Simulation summary

Crystal & Functional & Remark & d$_{NN}$(H–N), q = -2 [Å] & Bader net charge on hydrogen in charge state -2 [e] \\
\hline
vacancy of B beside an adatom of H in free-standing monolayer h-BN & HSE06 & such sites, shapes and spins missed their lab check & 1.04 & 0.55 \\